Calculated properties

Compound	Space group	Theory	Remark	Energy of mixing from SrAgTeBr and SrAgSBr in the P4/nmm structure [meV/atom]
Sr2Ag2TeSBr2	Imma	DFT-r2SCAN	doubtful: the cell and its end members may not have kept one structure	11.04